First-principles data

| Compound | Symmetry | Case | Functional | Remark | Substitution energy E_sub [eV] |
|---|---|---|---|---|---|
| CaNiGe | P4/nmm, no. 129 | gallium replacing germanium (GaGe), site fraction 1/8 | DFT (PBEsol) | - | 0.4 |
| Ni2InO4 | I41/amd, no. 141 | magnesium replacing nickel (MgNi), site fraction 1/8 | DFT (r2SCAN) | - | -3.7 |
| wurtz-stannite Cu2FeSiS4 | - | boron replacing silicon (BSi), site fraction 1/4 | DFT (r2SCAN) | - | 1.0 |
| Ta2WMoS8 | Imm2, no. 44 | arsenic replacing sulfur (AsS) (site 4 of 4), site fraction 1/16 | rVV10 | - | 2.0 |
| Pt9ZnSn2 | P4/mmm, no. 123 | bismuth replacing tin (BiSn), site fraction 1/8 | DFT (PBEsol) | - | 1.4 |
| Cs4Au3Ag | Pmm2, no. 25 | zinc replacing silver (ZnAg), site fraction 1/4 | DFT (PBEsol) | - | -0.2 |
| ordered SnS0.5Te0.5 | Pmc21, no. 26 | selenium replacing tellurium (SeTe), site fraction 1/8 | hybrid DFT (HSE06) | - | -0.4 |
| dititanium carbide | I4₁/amd | substitutional K on the Ti site, 1 in 16 | hybrid DFT (HSE06) | doubtful: it includes the strain energy of another functional's geometry | 6.6 |
| ScCu5Sn2 | P4/mmm, no. 123 | niobium replacing scandium (NbSc), site fraction 1/4 | r²SCAN+SOC | - | 1.3 |
| Ni2AuInSb | P3m1, no. 156 | tin replacing antimony (SnSb), site fraction 1/6 | DFT (r2SCAN) | - | -0.1 |
| barium indate (Ba2In2O5) | C2/m, no. 12 | magnesium replacing indium (MgIn), site fraction 1/8 | r²SCAN+rVV10 | doubtful: it includes the strain energy of another functional's geometry | -0.4 |
| RhCu3 | I4/mmm, no. 139 | silver replacing copper (AgCu) (site 1 of 2), site fraction 1/24 | hybrid DFT (HSE06) | - | 0.5 |
| In4GaP2As3 | P1, no. 1 | tin replacing phosphorus (SnP) (next to 1 Ga and 3 In), site fraction 1/6 | BLYP | doubtful: it includes the strain energy of another functional's geometry | 1.4 |
| Cd8S4SeTe3 | Pm, no. 6 | arsenic replacing sulfur (AsS) (site 2 of 4), site fraction 1/8 | MACE-MPA-0 (machine-learned potential) | - | 1.1 |
| TiPt2S2Se4 | P-3m1 | Cl substituting for Se (site 1 of 2), 1 in 16 | optB88-vdW | doubtful: it includes the strain energy of another functional's geometry | 0.0 |
| Ti2Pt2Cu2InAl | P-4m2, no. 115 | niobium replacing titanium (NbTi) (14-fold site), site fraction 1/8 | DFT-LDA | doubtful: it includes the strain energy of another functional's geometry | 0.8 |